DFT results

When the aqueous equilibrium [Sc(H2O)7]³⁺ + C10H12N2O8⁴⁻ ⇌ [Sc(C10H12N2O8)(H2O)]⁻ + 6 H2O (ligand, in any protonation state: ethylenediaminetetraacetate) is calculated with r2SCAN-D4/SMD//B3LYP-D4 with 12 explicit outer waters (remark: the same calculation in ωB97M-V/SMD missed its lab check; the method's mean absolute error on like measurements is 2.9 log units; a structure keeps a stray imaginary mode), the log K for binding at 25 °C is 43.4. We ran ωB97M-V/C-PCM//B3LYP-D4 with no outer waters on the conversion of [Ge(H<sub>2</sub>O)<sub>4</sub>]²⁺ to dissolved [Ge(C<sub>6</sub>H<sub>4</sub>O<sub>2</sub>)(H<sub>2</sub>O)] in water with uptake of one C<sub>6</sub>H<sub>4</sub>O<sub>2</sub>²⁻ and loss of 3 H<sub>2</sub>O (ligand, in any protonation state: catecholate) (remark: the same calculation in ωB97M-V/SMD missed its lab check) and found that its log K for binding at 25 °C is 67.7. When [Zn(C<sub>3</sub>H<sub>4</sub>N<sub>2</sub>)<sub>2</sub>(H<sub>2</sub>O)<sub>4</sub>]²⁺ + C<sub>3</sub>H<sub>4</sub>N<sub>2</sub> ⇌ [Zn(C<sub>3</sub>H<sub>4</sub>N<sub>2</sub>)<sub>3</sub>(H<sub>2</sub>O)<sub>3</sub>]²⁺ + H<sub>2</sub>O in water (ligand, in any protonation state: imidazole) is calculated with ωB97M-V/SMD//B3LYP-D4 with 12 explicit outer waters (remark: this method missed its lab check; the method's mean absolute error on like measurements is 2.5 log units), the log K for binding at 25 °C is 3.3 and the Δ<sub>r</sub>G° at 25 °C is -19.0 kJ mol⁻¹. When the aqueous equilibrium [Mn(H2O)6]³⁺ + C2H3O2⁻ ⇌ [Mn(C2H3O2)(H2O)5]²⁺ + H2O (ligand, in any protonation state: acetate) is calculated with PBE0-D3(BJ)/SMD//B3LYP-D4 with no outer waters (remark: the same calculation in ωB97M-V/SMD missed its lab check; the method's mean absolute error on like measurements is 10.0 log units), the log K for binding at 25 °C is 20.0. We ran ωB97M-V/SMD//B3LYP-D4 with 12 explicit outer waters on the formation of [La(H<sub>3</sub>SiO<sub>4</sub>)<sub>2</sub>(H<sub>2</sub>O)<sub>6</sub>]⁺ from [La(H<sub>3</sub>SiO<sub>4</sub>)(H<sub>2</sub>O)<sub>7</sub>]²⁺ and H<sub>3</sub>SiO<sub>4</sub>⁻ with release of H<sub>2</sub>O in aqueous solution (ligand, in any protonation state: silicate) (remark: this method missed its lab check; the method's mean absolute error on like measurements is 2.5 log units) and found that its log K for binding at 25 °C is 1.6 and its Δ<sub>r</sub>G° at 25 °C is -9.4 kJ mol⁻¹. When the aqueous equilibrium [Pt(H2O)4]²⁺ + C10H12N2O8⁴⁻ ⇌ [Pt(C10H12N2O8)]²⁻ + 4 H2O (ligand, in any protonation state: ethylenediaminetetraacetate) is calculated with LC-ωPBE-D3(BJ)/SMD//B3LYP-D4 with no outer waters (remark: the same calculation in ωB97M-V/SMD missed its lab check; the method's mean absolute error on like measurements is 10.4 log units), the log K for binding at 25 °C is 61.3. We ran r2SCAN-D4/SMD//B3LYP-D4 with 12 explicit outer waters on the aqueous equilibrium [In(H2O)6]³⁺ + C3H6NO2⁻ ⇌ [In(C3H7NO2)(OH)(H2O)4]²⁺ + H2O (ligand, in any protonation state: L-alaninate) (remark: the same calculation in ωB97M-V/SMD missed its lab check; the method's mean absolute error on like measurements is 2.9 log units; a structure keeps a stray imaginary mode) and found that its log K for binding at 25 °C is 9.4. When the reaction [Sn(C<sub>3</sub>H<sub>4</sub>N<sub>2</sub>)(H<sub>2</sub>O)<sub>3</sub>]²⁺ + C<sub>3</sub>H<sub>4</sub>N<sub>2</sub> ⇌ [Sn(C<sub>3</sub>H<sub>4</sub>N<sub>2</sub>)<sub>2</sub>(H<sub>2</sub>O)<sub>3</sub>]²⁺ in aqueous solution (ligand, in any protonation state: pyrazole) is calculated with PBE0-D3(BJ)/SMD//B3LYP-D4 with no outer waters (remark: the same calculation in ωB97M-V/SMD missed its lab check; the method's mean absolute error on like measurements is 10.0 log units), the log K for binding at 25 °C is 0.5. When aqueous-phase ligand substitution ([Ag(C<sub>2</sub>H<sub>8</sub>N<sub>2</sub>)(H<sub>2</sub>O)<sub>2</sub>]⁺ + C<sub>2</sub>H<sub>8</sub>N<sub>2</sub> → [Ag(C<sub>2</sub>H<sub>8</sub>N<sub>2</sub>)<sub>2</sub>]⁺ + 2 H<sub>2</sub>O) (ligand, in any protonation state: ethylenediamine) is calculated with r2SCAN-D4/SMD//B3LYP-D4 with no outer waters (remark: the same calculation in ωB97M-V/SMD missed its lab check; the method's mean absolute error on like measurements is 10.1 log units), the log K for binding at 25 °C is 7.1.